Simulation summary

Formula	Space group	System	Theory	Remark	Highest optical phonon frequency at Γ [1/cm]
PbSnS₂	#166	-	LDA	without LO-TO splitting	230
PbSc₃	#221	-	LDA	without LO-TO splitting	216
ThSrBr₆	#12	-	HSE06+D3(BJ)	without LO-TO splitting	195
AlAgP₂Se₅S	#1	-	r2SCAN+D3(BJ)	without LO-TO splitting	526
BiKSTe	#160	-	r2SCAN	without LO-TO splitting	206
SnZrTiS₆	#8	(001)-plane biaxial strain: -1.6%	rVV10	without LO-TO splitting	346
VRuCo2	P4/mmm	-	SOGGA	without LO-TO splitting	253
AlNaSbH	#186	-	HSE06	without LO-TO splitting	1673
TaCr2N	Cmmm	-	HSE06	without LO-TO splitting	634
Al₂MnV	#216	-	HSE06	without LO-TO splitting	434
Ag2ZnGeTe4	I-4	+2.4% shear strain between [100] and [001]	r2SCAN	without LO-TO splitting	215
Al₂CuRh	#123	-	MACE-MPA-0 (machine-learned potential)	without LO-TO splitting	316
Ga2BAs2Sb	Imm2	-	PET-OMat-S+D3(BJ) (machine-learned potential)	without LO-TO splitting	595
V₄NbZr	#216	-	r2SCAN	without LO-TO splitting	286
HfLa₂N	#71	-	PBEsol	without LO-TO splitting	483
Pt₃HfS₈	#164	-	HSE06+D3(BJ)	without LO-TO splitting	371
Ta₃CdB₈	#191	-	PBEsol	without LO-TO splitting	849
TiW₂Nb₂C₅	#156	-	PBEsol	without LO-TO splitting	723
SnIn	#123	-	HISS	without LO-TO splitting	78
MoNaLiSe₄	#82	-	r2SCAN	without LO-TO splitting	350
A15 Ta	-	-	PBEsol	without LO-TO splitting	226
YLaO₃	#148	-	PBEsol	without LO-TO splitting	547
NiYGe	#194	-	r2SCAN	doubtful: it relaxed to a cell whose proportions differ from the given one's by over 8%; without LO-TO splitting	264
ZrCo₂Ge₂	#139	(110)-plane biaxial strain: +1.6%	PBEsol	without LO-TO splitting	332